Ga₂AlPAs₂ [P3m1] | SCAN (remark: doubtful: it includes the strain energy of another functional's geometry) | formation energy from the elements: -0.5 eV per atom
iron orthotantalate [I4̄m2], -3.6% isotropic strain within the (001) plane | hybrid DFT (HSE06) (remark: doubtful: the result may have an error that comes from the set-up or the analysis) | largest on-site spin moment: 4.090 μ_B [experiment: unstrained FeTaO4 (P42/mnm): ordered moment 2.96 μB (for Fe, 77 K)]
ordered Mg₀.₅Zn₀.₂₅Hg₀.₂₅S [P4̄2m] | HLE16 | hole effective mass (harmonic mean over directions): 0.833 mₑ
Ba2AgAuAs2 [P-6m2] | WC | calculated band gap: 0.0 eV